DFT results

Crystal & Symmetry & Theory & Root-mean-square displacement of Ti along one axis at 298 K by HSE06 [Å] & Mean frequency of Ti's vibrations by HSE06 [cm⁻¹] \\
\hline
TiGeO4 & Cmmm, orthorhombic & harmonic phonons in HSE06 (as a correction to r2SCAN's) & 0.064 & 308 \\